formula	symmetry	case	theory	remark	result
orthorhombic PSF₃	Pmn2₁	at 8 GPa	GLLB-SC	-	directional harmonic mean hole mass ⟨1/mh*⟩⁻¹ 1.488 m0
tetragonal Pb₃O₄	P4₂/mbc	-3.6% [110] uniaxial strain	DFT-r2SCAN	-	directional harmonic mean hole mass ⟨1/mh*⟩⁻¹ 1.050 m0; energy difference ΔE with respect to the unstrained lattice 5.815 meV/atom; uniaxial stress (tension positive) -2.572 GPa
triclinic C₂₀H₁₄N₄	P1̄	-	rVV10	doubtful: the cell isn't fully relaxed	directional harmonic mean hole mass ⟨1/mh*⟩⁻¹ 2.198 m0
monoclinic AlAsSe	P2₁/m	-	DFT (LDA)	-	directional harmonic mean hole mass ⟨1/mh*⟩⁻¹ 0.577 m0
ScSb3S2Se2Te2	Cm	-	rev-vdW-DF2	-	directional harmonic mean hole mass ⟨1/mh*⟩⁻¹ 0.263 m0
SrAl2O4	P21/m	-	DFT-PBEsol	doubtful	directional harmonic mean hole mass ⟨1/mh*⟩⁻¹ 1.029 m0
monoclinic Na₂CN₂	C2/m	under biaxial strain of +2% in the (001) plane, other dimensions fixed	TASK	doubtful	directional harmonic mean hole mass ⟨1/mh*⟩⁻¹ 2.473 m0
monoclinic C₂H₉N₁₁O₈	C2/c	at 1.5 GPa	r2SCAN+rVV10	-	directional harmonic mean hole mass ⟨1/mh*⟩⁻¹ 4.176 m0